DFT results

Within DFT-LDA, the (110) Ti3Cu2 surface (I4/mmm) (t_film = 4.3 Å) is found to have an E_vac − EF of 4.42 eV.

Within DFT (PBEsol), the (10-10) Fe7Co2 surface (P-3m1) (t_film = 10.3 Å) is found to have an E_vac − EF of 4.36 eV.

The (110) surface of Ca2LaIr (Pnma) (8.9 Å film) was studied in DFT (PBEsol), where its E_vac − EF equals 2.79 eV.

Within rev-vdW-DF2, a sheet of Ge2Te3 (R-3m) (2 layers) is found to have an E_vac − EF of 5.05 eV.

the (100) Co2Zn2Ga surface (P4/mbm) (t_film = 5.9 Å) was studied in HISS (remark: doubtful), where its E_vac − EF equals 4.10 eV.

Within r2SCAN meta-GGA, the (100) surface of MgYSc (P4/nmm) (6.7 Å film) is found to have an E_vac − EF of 3.13 eV.

Within r2SCAN meta-GGA, a (101) surface slab of Ti2Ni (thickness ≈ 14 Å, indexed as {310} in the underlying cubic cell, Sc substituted for the outermost Ti) is found to have an E_vac − EF of 2.76 eV.

the (100) Pd8Al2Sb surface (C2/m) (t_film = 19.8 Å) was studied in HSE03, where its E_vac − EF equals 4.52 eV.

Within MVS, the (10-10) surface of PtAu (P63/mmc) (14.5 Å film) is found to have an E_vac − EF of 5.20 eV.

Within r2SCAN meta-GGA, the (001) Fe3Co2Ni7 surface (C2) (t_film = 6.0 Å) is found to have an E_vac − EF of 5.09 eV.

Within vdW-DF-cx, the (10-10) surface of Mn2Ga2Si (P-3m1) (10.4 Å film) is found to have an E_vac − EF of 4.17 eV.

Within r2SCAN meta-GGA, the (010) Ag2CuAl2 surface (Imm2) (t_film = 7.5 Å) is found to have an E_vac − EF of 4.22 eV.

Within rev-vdW-DF2, the (110) ZrAgAl surface (Cmcm) (t_film = 9.1 Å) is found to have an E_vac − EF of 3.56 eV.

the (100) PtNi2 surface (C2/m) (t_film = 3.9 Å) was studied in r2SCAN meta-GGA, where its E_vac − EF equals 4.44 eV.

Within r2SCAN+SOC, a (100)-oriented surface of neptunium (Np) (P4/nmm) (t_film = 9.1 Å) is found to have an E_vac − EF of 3.62 eV.

Within HSE06 hybrid DFT, the (010) surface of Ta4CN (C2/m) (9.3 Å film) is found to have an E_vac − EF of 3.58 eV.

A (100) surface slab of Sc2PdSi2 (thickness t ≈ 13 Å (ordered-cell indices), Mg substitution at the outermost Sc sites) was studied in r2SCAN meta-GGA, where its E_vac − EF equals 4.14 eV.

A sheet of Ni5SnSe2 (I4/mmm) (2 layers) was studied in rVV10, where its E_vac − EF equals 4.85 eV.

Within r2SCAN+D3(BJ), the (111) PdIn2 surface (Fm-3m) (t_film = 11.0 Å) is found to have an E_vac − EF of 4.03 eV.

The (10-10) surface of La4AsTe3 (R-3m) (5.1 Å film) was studied in HSE06 hybrid DFT, where its E_vac − EF equals 2.89 eV.

the (100) IrPt8 surface (I4/mmm) (t_film = 8.3 Å) was studied in r2SCAN meta-GGA, where its E_vac − EF equals 5.47 eV.

A (100) surface slab of CaAuGa (~8 Å thick, indexed on the ordered crystal's axes) was studied in HSE06 hybrid DFT, where its E_vac − EF equals 2.90 eV.

the (10-10) Nb2Co3Sn surface (P6_3/mmc) (t_film = 12.9 Å) was studied in r2SCAN+rVV10, where its E_vac − EF equals 4.33 eV.

Within DFT (PBEsol), the (100) surface of TbRh2Ge2 (I4/mmm) (6.1 Å film) is found to have an E_vac − EF of 4.13 eV.